Simulation summary

Q: What does DFT (r2SCAN) give for Ta4Pt3Te6S8 in P-3 (remark: the magnetic order is undecided)?
A: The magnetic moment is 0.00 Bohr magnetons per atom.

Q: What does r2SCAN+rVV10 give for TiFeIrGa in F-43m?
A: The bulk modulus is 208 GPa.